LAK predicts that BaTeSe2 (P4mm) (+1% biaxial strain in the (001) plane) has an E(ε) − E(0) of 2.644 meV per atom and a direction-averaged in-plane stress σ_ip (positive for tension) of 1.267 GPa.